Simulation summary

| compound | theory | remark | Em of the Cr interstitial/interstitialcy along [10-1-1] [eV] |
|---|---|---|---|
| Cr diffusion along the (10-12)[1-210] symmetric tilt grain boundary in hcp Ru | RPBE | the same calculation in r2SCAN missed its lab check; may depend on the cell's width | 2.42 |